Compound; Case; Theory; Remark; NQCC C_Q for ¹⁷O [MHz]
a-InGaZnO (In:Ga:Zn = 2:1:2); O atom (bonded to 2 In and 2 Zn at 1.94 to 2.22 Å), no defects, quench #2; r²SCAN with semicore states; "such values missed their lab check; a learned potential made the glass"; -3.60